Computed values

reaction Ti(N(CH3)2)2(NH3)Cl2* → Ti(N(CH3)2)2Cl2* + NH3* on N/Ti-terminated TiN(100) by harmonic transition-state theory on RPBE//rev-vdW-DF2 -> log10 kf(200 °C) in s⁻¹ 3.3, log10 kf(300 °C) in s⁻¹ 5.1, log10 kf(400 °C) in s⁻¹ 6.4, log10 of the reverse rate coefficient in s⁻¹ per surface site at 300 °C, for unit coverages of the reacting species 5.9
freestanding (111)-oriented HfO₂ thin film 5 cation layers thick, cut from the ferroelectric orthorhombic Pca2_1 phase, c as the polar axis, biaxial strain of +3%, OH⁻/H⁺ adsorbed on the positive/negative polar surfaces, 1 each per 48 Å² by r2SCAN on r2SCAN+rVV10 geometries (remark: not checked against measurements; sensitive to the arrangement of H) -> vacuum level step across the film (positive-polarization side minus negative-polarization side) 0.88 eV
fluorinated α-Al2O3(1-102), with 8.2 terminal F and 8.2 bridging F per nm², recoil ejection of AlF from the surface, kick along the outward normal to the group AlF as a whole with ligands that it shared with its neighbours, which has 5 Al-O and 2 F-Al bonds to the surface and whose Al lies 3.19 Å below the highest atom, 1.22 nm² cell at 0 K by r2SCAN (remark: on a coarse k-mesh that may miss the band edges) -> calculated initial band gap of the slab (before the kick) 6.21 eV
adsorption system of GeH₄ on hydroxylated ZrO₂(1̄11) (monoclinic phase), 4.5 bridging OH nm^-2, non-dissociative adsorption, θ = 0.75 nm⁻² by RPBE-D3//r2SCAN+rVV10 (remark: not checked against measurements) -> adsorption energy (negative if bound) -0.38 eV
gaseous LaMe2⁻, singlet, anion of: dimethyllanthanum by ωB97M-V//ωB97X-D3(BJ) -> ΔE(singlet → triplet) excluding zero-point energy 0.53 eV
splitting of chemisorbed SiF₂N(CH₃)₂ into adsorbed SiFN(CH₃)₂ and a fluorine adatom on Si-terminated NbSi₂(101̄2) by harmonic transition-state theory on rev-vdW-DF2 (remark: this method missed its lab check on barriers) -> log10 kf(200 °C) in s⁻¹ 1.3, log10 kf(300 °C) in s⁻¹ 3.3, log10 kf(400 °C) in s⁻¹ 4.7, log10 of the reverse rate coefficient in s⁻¹ per surface site at 300 °C, for unit coverages of the reacting species 7.2
O-precovered Ru(0001) (0.25 ML, hcp sites, 2×2), In atom (bonded to 3 Cl, and to 3 Ru of the surface) of intact adsorbed InCl3, areal coverage of 0.99 per square nanometer by r2SCAN ΔSCF on r2SCAN+rVV10 geometries (remark: not checked against measurements; partly dissociated, with a bond stretched by over 18%; at best metastable, as a reacted form is lower) -> In 3d5/2 chemical shift from indium bonded to 3 Cl in the free InCl₃ molecule, vacuum-referenced by adding the adsorbate-free surface's work function -3.85 eV, In 3d5/2 binding-energy shift excluding final-state relaxation, with the pre-adsorption surface work function added (reference: In bonded to 3 Cl in gas-phase InCl₃) -0.85 eV, final-state (FS) term of the In 3d5/2 CLS (ref. In bound to 3 Cl in InCl₃ gas, adsorbate-free surface WF added) -3.00 eV
gaseous TiCl4(SMe2), name: tetrachloro(dimethyl sulfide)titanium by ωB97M-V without VV10//ωB97X-D3(BJ) (remark: not checked against measurements) -> orientationally averaged static electronic polarizability 21.5 Å3